{"compound": "Al4RhLaSi2", "space_group": "No. 107", "method": "r²SCAN", "shear modulus [GPa]": 57, "Young's modulus [GPa]": 143}
{"compound": "GaTi2N MAX phase", "method": "r²SCAN", "formation energy [eV/atom]": -1.33}